First-principles data

Q: What does r2SCAN meta-GGA give for interstitial Ir in amorphous Ru<sub>50</sub>Ti<sub>50</sub> (atom relaxed after insertion at the largest voids, unweighted mean over sites) (remark: a learned potential made the glass)?
A: The Bader charge of Ir at the transition state of the easiest hop is -1.46 e, the Bader volume of Ir at the transition state of the easiest hop is 21.9 Å³, the magnetic moment on Ir at the transition state for the lowest-energy-barrier hop is 0.0 μ_B and the nearest-neighbor distance of Ir at the saddle point of the lowest-barrier hop is 2.39 angstrom.

Task: estimate the r2SCAN on r2SCAN+rVV10 geometries result for a surface Ir atom (bonded to 9 Ir, and to F of the adsorbate; 1.2 Å below the adsorbate-free surface's top heavy atom; one of 2 alike) beside reacted XeF2 (split into Xe (on Ir) and 2 × F (on Ir)) on 0.25 ML O(fcc)/Ir(111)-(2×2) (adsorbed at an areal density of 0.98/nm²) (remark: other products may be lower).
Answer: atoms-in-molecules (AIM) charge on Ir in the ground state 0.32 e and q<sub>Bader</sub>(Ir) with the core hole (hole charge included) 0.13 e

Task: estimate the r2SCAN+rVV10 result for one Ir atom on free-standing monolayer h-BN with a single B vacancy, at 2% biaxial tension (where it lands).
Answer: Q<sub>B</sub>(Ir) 0.91 e, Hirshfeld moment on Ir 0.00 μ_B, total spin moment of the cell 0 μ_B and shortest iridium–nitrogen distance 1.90 angstrom

Task: estimate the r2SCAN meta-GGA result for interstitial Ir in amorphous Ta<sub>36</sub>Si<sub>14</sub>N<sub>50</sub> (atom relaxed after insertion at the largest voids, unweighted mean over sites) (remark: a learned potential made the glass).
Answer: Bader charge of Ir at the transition state of the easiest hop -0.95 e, Bader volume of Ir at the transition state of the easiest hop 21.1 Å³, magnetic moment on Ir at the transition state for the lowest-energy-barrier hop 0.0 μ_B and nearest-neighbor distance of Ir at the saddle point of the lowest-barrier hop 2.12 angstrom

Task: estimate the r2SCAN meta-GGA result for Ir at an Ti site in a-Ti<sub>47</sub>N<sub>33</sub>O<sub>20</sub> (mean value over the sites sampled) (remark: a learned potential made the glass).
Answer: Q<sub>B</sub>(Ir) 0.08 e, QTAIM atomic volume of Ir 16.9 Å³, atomic magnetic moment of Ir 0.0 μ_B and d<sub>min</sub>(Ir–X), X = any neighbouring atom 2.04 angstrom

Q: What does r2SCAN meta-GGA give for an extra Ir atom in organosilicate glass (SiCOH) with two methyl groups to three Si (charge 0, mean over cells' lowest sites) (remark: the glass is a bond-switching model)?
A: The Q<sub>B</sub>(Ir) is -0.42 e and the total spin moment of the cell is 1 μ_B.

Task: estimate the r2SCAN+rVV10 result for one Ir atom on free-standing monolayer 1T-PtSe2 with one Se vacancy in the upper face (where it lands from above).
Answer: Q<sub>B</sub>(Ir) 0.13 e, Hirshfeld moment on Ir 1.00 μ_B, total spin moment of the cell 1 μ_B and shortest iridium–platinum distance 2.52 angstrom

Task: estimate the r2SCAN+rVV10 result for a single Ir atom on unsupported pristine trigonal-prismatic (1H) monolayer WSe<sub>2</sub> at 6% equibiaxial tensile strain (at its final position after adsorption).
Answer: Q<sub>B</sub>(Ir) -0.37 e, Hirshfeld moment on Ir 0.23 μ_B, total spin moment of the cell 1 μ_B, shortest iridium–tungsten distance 2.26 angstrom and shortest iridium–selenium distance 2.40 angstrom

Task: estimate the r2SCAN+rVV10 result for a single Ir atom on free-standing graphene with an N-doped divacancy (4 rim C atoms replaced by N) (at its final position after adsorption).
Answer: Q<sub>B</sub>(Ir) 0.97 e and shortest iridium–nitrogen distance 1.94 angstrom

Q: What does r2SCAN meta-GGA give for interstitial Ir in amorphous HfO<sub>2</sub> (q = 0, mean over supercells) (remark: a learned potential made the glass)?
A: The Ir Bader charge, transition-state configuration of migration is 0.08 e, the M<sub>tot</sub> (migration transition state) is 1 μ_B, the nearest-neighbour distance of Ir at the migration saddle point is 2.00 angstrom and the strain energy of the glass at the transition state of migration is 2.66 eV.

Task: estimate the r2SCAN meta-GGA result for interstitial Ir in amorphous Ti<sub>38</sub>B<sub>25</sub>N<sub>37</sub> (atom relaxed after insertion at the largest voids, unweighted mean over sites) (remark: a learned potential made the glass).
Answer: Bader charge of Ir at the transition state of the easiest hop -0.89 e, Bader volume of Ir at the transition state of the easiest hop 20.8 Å³, magnetic moment on Ir at the transition state for the lowest-energy-barrier hop 0.0 μ_B and nearest-neighbor distance of Ir at the saddle point of the lowest-barrier hop 2.07 angstrom

Q: What does r2SCAN meta-GGA give for iridium on a ruthenium site at a coherent twin boundary (CTB) on (10-12) in Ru (No. 194)?
A: The Bader charge of Ir at the tighter fault-plane site is -0.43 e, the distance from Ir to its nearest atom, on the tighter site in the fault plane is 2.549 angstrom, the Bader charge of Ir far from the fault is -0.43 e, the nearest-neighbor distance of Ir far from the fault is 2.649 angstrom and the relaxation volume far from the fault is 0.6 Å³.

Task: estimate the r2SCAN+rVV10 result for single Ir atom on freestanding 1H-MoS<sub>2</sub> monolayer with two adjacent S column vacancies (four S atoms missing) (at its final position after adsorption).
Answer: Q<sub>B</sub>(Ir) -0.48 e, Hirshfeld moment on Ir 0.80 μ_B, total spin moment of the cell 3 μ_B, shortest iridium–molybdenum distance 2.41 angstrom and shortest iridium–sulfur distance 2.47 angstrom

Q: What does r2SCAN+rVV10 give for Ir single atom on defective free-standing 1H-WS<sub>2</sub> monolayer with one missing W atom (at its final position after adsorption)?
A: The Q<sub>B</sub>(Ir) is 0.30 e, the Hirshfeld moment on Ir is 0.11 μ_B, the total spin moment of the cell is 1 μ_B, the shortest iridium–sulfur distance is 2.29 angstrom and the shortest iridium–tungsten distance is 2.82 angstrom.

Task: estimate the r2SCAN meta-GGA result for Ir at an Ta site in a-Ta<sub>2</sub>N (mean value over the sites sampled) (remark: a learned potential made the glass).
Answer: Q<sub>B</sub>(Ir) -0.56 e, QTAIM atomic volume of Ir 19.1 Å³, atomic magnetic moment of Ir 0.0 μ_B and d<sub>min</sub>(Ir–X), X = any neighbouring atom 2.09 angstrom

Task: estimate the r2SCAN meta-GGA result for Ir on Cu's site at the extrinsic stacking fault on (111) in Cu (Fm-3m).
Answer: Q<sub>Bader</sub>(Ir), site nearest the fault plane -0.67 e, shortest interatomic distance from Ir at the site adjacent to the fault plane (closest site) 2.556 angstrom, Bader charge of Ir far from the fault -0.68 e, nearest-neighbor distance of Ir far from the fault 2.558 angstrom and relaxation volume far from the fault 3.7 Å³

Q: What does r2SCAN meta-GGA give for an extra Ir atom in amorphous Ru37Ta37N26 (relaxed from the largest voids, mean over sites) (remark: a learned potential made the glass)?
A: The electrons lost by Ir at its resting site (Bader analysis) is -1.11 e, the Bader volume of Ir at its equilibrium site is 19.9 Å³, the local magnetic moment of Ir in the relaxed position is 0.0 μ_B and the nearest-neighbor distance of Ir in the relaxed structure is 2.33 angstrom.

Task: estimate the r2SCAN meta-GGA result for Ir on W's site in amorphous Ni55W45 (mean over sites) (remark: a learned potential made the glass).
Answer: Q<sub>B</sub>(Ir) -1.05 e, QTAIM atomic volume of Ir 18.1 Å³, atomic magnetic moment of Ir 0.0 μ_B and d<sub>min</sub>(Ir–X), X = any neighbouring atom 2.54 angstrom

Q: What does r2SCAN meta-GGA give for an extra Ir atom in amorphous NbN (relaxed from the largest voids, mean over sites) (remark: a learned potential made the glass)?
A: The Bader charge of Ir at the transition state of the easiest hop is -0.45 e, the Bader volume of Ir at the transition state of the easiest hop is 19.7 Å³, the magnetic moment on Ir at the transition state for the lowest-energy-barrier hop is 0.0 μ_B and the nearest-neighbor distance of Ir at the saddle point of the lowest-barrier hop is 2.00 angstrom.

Q: What does r2SCAN+rVV10 give for one Ir atom on free-standing monolayer 1H-MoSe2 with a vacancy of one Mo and all its six Se neighbours (where it lands)?
A: The Q<sub>B</sub>(Ir) is -0.73 e, the Hirshfeld moment on Ir is 0.06 μ_B, the total spin moment of the cell is 3 μ_B and the shortest iridium–molybdenum distance is 2.37 angstrom.

Task: estimate the r2SCAN meta-GGA result for interstitial Ir in amorphous HfSiO<sub>4</sub> (q = 0, mean over supercells) (remark: a learned potential made the glass).
Answer: Ir Bader charge, initial configuration of migration 0.08 e, total magnetic moment in the initial state of migration 1 μ_B, first-neighbor distance of Ir at the starting point of the migration path 2.02 angstrom and host strain energy at the start of the migration path 1.46 eV

Task: estimate the r2SCAN meta-GGA result for interstitial Ir in amorphous SiO<sub>2</sub> (charge state q = 0, lowest-energy site per supercell, averaged over supercells) (remark: a learned potential made the glass).
Answer: Q<sub>B</sub>(Ir) -0.13 e and total spin moment of the cell 1 μ_B

Task: estimate the r2SCAN meta-GGA result for Ir on W's site in amorphous W4N (mean over sites) (remark: a learned potential made the glass).
Answer: Q<sub>B</sub>(Ir) -1.14 e, QTAIM atomic volume of Ir 18.9 Å³, atomic magnetic moment of Ir 0.0 μ_B and d<sub>min</sub>(Ir–X), X = any neighbouring atom 2.38 angstrom

Q: What does r2SCAN meta-GGA give for interstitial Ir in monoclinic HfO2 (P21/c) (charge +1, atom: Ir with 4 O at 2.05 to 2.06 Å and 2 Hf at 2.54 Å, part of the defect)?
A: The QTAIM atomic charge of Ir in the ground state is 0.40 e.